DFT results

crystal & space group & functional & DOS within ~0.4 eV of E$_{F}$ [states/eV per atom] \\
\hline
Si4CGe3 & P-4m2 & BEEF-vdW & 0.075 \\